Computed values

| formula | space group | theory | ratio of absorption cross-section to particle volume for a small sphere suspended in water at wavelengths of 400 to 700 nm [μm²/μm³] | ratio of absorption cross-section to particle volume for a small sphere suspended in water at wavelengths of 700 to 1350 nm [μm²/μm³] |
|---|---|---|---|---|
| PdCo<sub>2</sub>Zr<sub>3</sub> | P4/mmm | r²SCAN | 15 | 6.5 |
| AuBaSb | I4<sub>1</sub>md | r2SCAN+rVV10 | 16 | 2.3 |
| ZnRh<sub>4</sub>Hf<sub>3</sub> | P4/mmm | r²SCAN | 13 | 8.1 |
| Pu3Ga | Pm-3m | r²SCAN | 13 | 3.5 |
| In<sub>4</sub>As<sub>3</sub>Se | I-42m | r2SCAN+rVV10 | 4.4 | 15 |
| GaMg<sub>2</sub>Ca<sub>5</sub> | Pbam | r²SCAN | 48 | 5.2 |
| CuYbGe | P6<sub>3</sub>/mmc | r²SCAN | 33 | 4.4 |
| naumannite (disilver selenide) | - | r²SCAN | 8.1 | 1.9 |
| ZnNi<sub>4</sub>Co | P4/mmm | r²SCAN | 15 | 3.4 |
| YPt2O4 | I41/a | r²SCAN | 9.2 | 22 |
| Pd2Au | I4/mmm | r²SCAN | 19 | 3.8 |
| AgPd<sub>3</sub>Sc<sub>4</sub> | P4/mmm | r²SCAN | 30 | 7.2 |